Calculated properties

- K3Ag3As2 (space group R-3m): r2SCAN-L ΔE<sub>f</sub> -0.42 eV/atom
- K2NaRhH6 (space group P-3m1): MACE-MPA-0 (machine-learned potential) elastic stiffness coefficient c<sub>44</sub> 3.19 GPa, VRH Poisson's ratio 0.267, longitudinal sound velocity v<sub>l</sub> (polycrystalline) 3.359 km/s, shear sound speed (polycrystalline) 1.893 km/s, elastic-constant Debye temperature T<sub>D</sub> 246.0 K